formula, symmetry, case, theory, lowest optical-branch frequency at the BZ center (negative for an imaginary mode) [cm-1]
orthorhombic RuAl5, "Amm2, #38", -, MACE-MPA-0 (machine-learned potential), 96.80
NaBiSe2, R-3m, -, PBEsol, 77.61
Na2PbPBr, Cmmm, -, PET-OMAD-S (machine-learned potential), -35.25
cubic Ba2ZnTeO6, "Fm-3m, #225", -, PET-OMAD-S (machine-learned potential), 77.69
orthorhombic GeSi2N4, "Imma, #74", "+1.6% biaxial strain in the (001) plane, other dimensions held", PBE, 166.4
RuNiAl2, P4/mmm, -, RPBE, 154.7
hexagonal TlNa2, "P6/mmm, #191", -, PW91, -118.7
tetragonal CuAlSiSe4, "I-4, #82", -, LDA, 75.13
InGaAl2S6, Pm, -, MACE-MPA-0 (machine-learned potential), 24.59
trigonal SrCd2As2, "P-3m1, #164", +1.2% biaxial strain in the (0001) plane, PBEsol, 60.19
RhO2, -, "sheet, -2% biaxial strain in its plane", PBE, 465.0
trigonal Bi5PSe3Te3, "P3m1, #156", -, GFN1-xTB (tight binding), 10.95
cubic Al4Sb3N, "P-43m, #215", -, r2SCAN, 79.12
orthorhombic HfSnO4, "Cmmm, #65", +1.2% uniaxial strain along [100], PET-OMAD-S (machine-learned potential), 42.84
orthorhombic K2AuAs, "Cmcm, #63", -1% biaxial strain in the (001) plane, PBEsol, 44.58
tetragonal GeInSbSe4, "I-4m2, #119", -, PET-OMAD-S (machine-learned potential), -98.27